## Br1 S1 (space group Aea2, No. 41), under 2 GPa
HSE06+D3 results
largest Br–ligand distance in the first coordination shell: 2.231 Å
ΔV/V: -20.16 %

## Al2 Br1 Cl1 S2 (space group Cm, No. 8), ε_biax = +1.2% in the (010) plane
HSE06+D3 results
largest Br–ligand distance in the first coordination shell: 2.242 Å
ε⊥ (normal to the (010) plane): -0.143 %

## Br2 Cd1 Cl1 Rb1 (space group P21/m, No. 11), ε_biax = +0.75% in the (001) plane
r2SCAN meta-GGA results
largest Br–ligand distance in the first coordination shell: 2.941 Å
ε⊥ (normal to the (001) plane): -0.688 %

## Br4 I2 In1 Na1 Sr2 (space group P1, No. 1)
r2SCAN meta-GGA results
largest Br–ligand distance in the first coordination shell: 3.377 Å

## Br1 Cd3 I2 P1 (space group Pm, No. 6), uniaxially strained by -0.75% along [010]
r2SCAN meta-GGA results
largest Br–ligand distance in the first coordination shell: 2.858 Å
mean ε_trans: 0.263 %

## Br4 In1 K1 Tl2 (space group P2/m, No. 10), ε_biax = -0.8% in the (100) plane
r2SCAN meta-GGA results
largest Br–ligand distance in the first coordination shell: 3.355 Å
ε⊥ (normal to the (100) plane): 1.153 %

## bromosilane (SiH3Br) (space group Cmc21, No. 36), under 2 GPa
HSE06+D3 results
largest Br–ligand distance in the first coordination shell: 2.240 Å
ΔV/V: -17.93 %

## Br1 H1 Se1 Tl2 (space group P21/m, No. 11), ε_biax = -1.2% in the (001) plane
r2SCAN meta-GGA results
largest Br–ligand distance in the first coordination shell: 3.115 Å
ε⊥ (normal to the (001) plane): 1.256 %

## Ac1 Br2 I1 (space group Cmcm, No. 63), uniaxially strained by +2% along [010]
r2SCAN meta-GGA results
largest Br–ligand distance in the first coordination shell: 4.038 Å
mean ε_trans: -0.438 %

## Br2 Cl2 Ge1 Na2 (space group Cmmm, No. 65), uniaxially strained by +1% along [010]
r2SCAN meta-GGA results
largest Br–ligand distance in the first coordination shell: 3.003 Å
mean ε_trans: -0.158 %